Computed values

compound  symmetry  case  method  result
calcium bismuth telluride Ca₃Bi₂Te₆  R3̄m  -  r2SCAN+rVV10  ionisation energy of a hydrogen-like donor 7.1 meV; donor Bohr radius 38.8 Å; static relative permittivity εr screening a point charge 26.5
MnFeB2  Amm2  -  r²SCAN  formation energy per atom -0.39 eV/atom
La3PbSn6  Cmmm  interstitial F  r²SCAN  binding energy of a single interstitial F atom 3.61 eV; relaxation volume Ω_rel of an interstitial fluorine atom 12.9 Å³; Δμ_tot of the cell upon incorporation of a single F atom 0.00 Bohr magnetons
scheelite-type NaDyW₂O₈  I4̄  -  HSE06  calculated density 7.41 g/cm^3; ΔE vs. competing phases -11 meV/atom
GaSiO₃  P2₁  -  HSE06  calculated min. direct gap 3.89 eV
La₂MgGeO₆  R3̄  -  HSE06  calculated band-gap energy 5.99 eV
barium tantalum oxide Ba₈Ta₇O₂₄  P3̄m1  -  r²SCAN  shear modulus G 77 GPa; modulus of elasticity in tension 197 GPa
spinel Lu₂CdSe₄  -  neutral vacancy on the Cd sublattice (VCd)  r2SCAN+rVV10  vacancy-induced change in total magnetic moment 0.00 Bohr magnetons
thallium tin bromide Tl₆SnBr₈  Fm3̄m  (210)-oriented surface  r2SCAN+rVV10  surface energy per unit area 0.20 J/m^2
Y-Co-Ga compound Y₂Co₂Ga  Immm  -  r²SCAN  magnetic moment per atom 0.48 Bohr magnetons per atom
zirconium tin oxide Zr₃SnO₈  P1  (111)-oriented surface  r²SCAN  surface energy per unit area 1.39 J/m^2
bismuth manganese selenide Bi₂MnSe₄  R3̄m  -  r2SCAN+rVV10  calculated density 7.08 g/cm^3; ΔE vs. competing phases 15 meV/atom; atomisation energy per atom 3.32 eV/atom
Ni4PdPt3  P4mm  -  r²SCAN  shear modulus G 92 GPa; modulus of elasticity in tension 243 GPa
Ge₂SiAs₃  C2/m  -  optB86b-vdW  magnetic moment per atom 0.00 Bohr magnetons per atom
nickel silicide Ni₂Si₃  P3̄m1  -  r²SCAN  magnetic moment per atom 0.00 Bohr magnetons per atom
strontium antimonide SrSb₂  P2₁/m  -  r2SCAN+rVV10  formation energy per atom -0.82 eV/atom
calcium bismuth oxide CaBi₄O₉  Cmc2₁  -  r²SCAN  V/N 14.5 Å³/atom
lithium copper germanide Li₂CuGe₂  R3̄m  (022̄1)-oriented surface  r²SCAN  work function 3.19 eV
Ba2ZnN2  I4/mmm  -  r2SCAN (on a learned potential's structures, which DFT didn't relax again where its forces were small, with any size correction from that potential's own relaxations)  copper interstitial migration energy along the most favorable pathway 1.471 eV
SrGaSiH  P3m1  -  an optimally tuned hybrid (PBE-based, with a spin-orbit correction)  calculated Eg,dir − Eg,fund (OT hybrid functional) 0.79 eV
scandium gallium phosphide Sc₂GaP  Cmcm  (111)-oriented surface  r²SCAN  work function 3.98 eV
Rb2UO4  I4/mmm  -  r²SCAN  magnetic moment per atom 0.00 Bohr magnetons per atom
cerium platinum silicide CePtSi₂  Cmcm  (150)-oriented surface  r²SCAN  work function 3.92 eV
ScNbSi  Pnma  -  r²SCAN  mean E_vac for a set of vacancies 2.58 eV
Zn₁₆GeSi₁₆Sb₃₁ (401̄)  C2  -  r²SCAN  surface energy per unit area 0.70 J/m^2
Bi5CuS8  C2  -  HSE06  calculated min. direct gap 0.79 eV; calculated E_gap with SO coupling 0.29 eV
cubic CdTe  -  -  derived from HSE06, and from the study of doping limits (r2SCAN+rVV10, against HSE06's band edges)  doping-limit window width 2.10 eV
zirconium indium silicide Zr₁₅InSi₁₆  Cm  -  r²SCAN  incompressibility 142 GPa
Ba(BrO₃)₂  Fdd2  -  r2SCAN+rVV10  magnetic moment per atom 0.00 Bohr magnetons per atom
calcium beryllium nitride CaBe₂N₂  I4/mcm  -  a search for surface states (r2SCAN)  calculated band gap narrowing due to unoccupied surface states 1.80 eV; calculated energy by which filled surface states extend into the bandgap 0.00 eV; calculated energy range of the band gap covered by surface states 1.80 eV
B2 ScRu  Pm-3m  (110) surface  the study of adsorption in the RPA (on RPBE's orbitals and structures)  E_top − E_other for CO (RPA, most favorable other site) 0.07 eV
hafnium niobium carbide Hf₂Nb₂C₃  R3̄m  -  r²SCAN  formation energy per atom -0.87 eV/atom